DFT results

Li5Mn3Ti2O10 (P-1) was studied in r²SCAN+U, where its largest atomic magnetic moment equals 4.11 μ_B, its J$_{s}$ equals 0.00 T and its FM stabilisation energy against the most favourable competing order equals -33 meV per magnetic atom.
Within r²SCAN+rVV10, B4C (Cm) is found to have a ρ of 2.55 g/cm³, an energy above the lowest-energy combination of other phases of -45 meV/atom and a cohesion energy of 6.71 eV per atom. Experiment gives B4C (R-3m) a density of 2.5 g/cm³ (bulk ceramic). Experiment gives B4C (rhombohedral, R-3m) a cohesive energy of 6.36 eV per atom (atomization energy from thermochemical data at 298 K).
Zn$_{5}$TeS$_{4}$ (I$\bar{4}$m2, #119) was studied in HSE06 hybrid DFT, where its calculated direct band gap equals 2.20 eV.
The (0001) surface of Li5PS (P63/mmc) was studied in r2SCAN meta-GGA, where its surface energy per unit area equals 0.43 J m⁻².
HfV$_{2}$Ga$_{4}$ (110) (I4/mmm, #139) was studied in r2SCAN meta-GGA, where its surface energy per unit area equals 1.83 J m⁻².
Within r2SCAN meta-GGA, arsenic pentaselenide (As$_{2}$Se$_{5}$) (P2$_{1}$/c, #14) is found to have a net spin moment of 0.00 Bohr magnetons per atom.
Within r²SCAN0, HfMoO4 (Cmmm) (remark: the magnetic order is undecided) is found to have a largest atomic magnetic moment of 1.12 μ_B, a J$_{s}$ of 0.33 T and a FM stabilisation energy against the most favourable competing order of 0.0 meV per magnetic atom.
Within PBEsol+DMFT at 600 K with a fixed double counting, paramagnetic, ThCr2Si2-type ScCo$_{2}$Si$_{2}$ (double counting: fixed, bands: pbesol, kelvin: 600) is found to have a PM-state E$_{gap}$ (DMFT) of 0.0 eV, a DMFT quasiparticle mass enhancement m*/m$_{b}$ of 1.20, a Sommerfeld parameter γ per f.u. in dynamical mean-field theory (DMFT) of 7.8 mJ/(mol K²), a long-lived local magnetic moment (DMFT) of 0.12 μ_B and an instantaneous local moment from dynamical mean-field theory of 1.351 μ_B.
Within r²SCAN+rVV10, Sc2GeTe (R-3m) is found to have a K$_{0}$ of 74 GPa.
La$_{3}$InO$_{6}$ (Cmc2$_{1}$, #36) was studied in HSE06 hybrid DFT, where its net spin moment equals 0.00 Bohr magnetons per atom.
infinite-layer SrCuO$_{2}$ (P4/mmm, #123) was studied in r2SCAN meta-GGA, where its largest atomic magnetic moment equals 0.46 μ_B, its J$_{s}$ equals 0.00 T and its FM stabilisation energy against the most favourable competing order equals -31 meV per magnetic atom.
Within r2SCAN meta-GGA, YCo$_{2}$In (Pmma, #51) is found to have a volume of 18.1 Å3/atom.